Crystal & Space group & System & Functional & Remark & Result \\
\hline
In$_{3}$P$_{2}$Sb & P3m1, no. 156 & - & r2SCAN & - & a-axis lattice constant 4.324 Å; unit-cell parameter c 10.65 Å \\
ordered Hf$_{0.5}$Ti$_{0.5}$Se$_{2}$ (010) surface & Pc, no. 7 & 12.9 Å film & WC & doubtful: it includes the strain energy of another functional's geometry & surface energy γ 0.99 J/m² \\
Mo$_{6}$C$_{5}$ & C2/m, no. 12 & - & PBE & - & cell volume per atom 11.4 Å³/atom \\
ordered Hg$_{0.5}$Zn$_{0.5}$S & P3m1, no. 156 & Cd$_\text{Hg}$ defect, 1 in 9 & PBE+D3(BJ) & doubtful: it includes the strain energy of another functional's geometry & substitution energy -1.04 eV \\